Simulation summary

Within r²SCAN+rVV10, SrBr2·2H2O in C2/m is found to have a net magnetization of 0.0 μ_B/atom.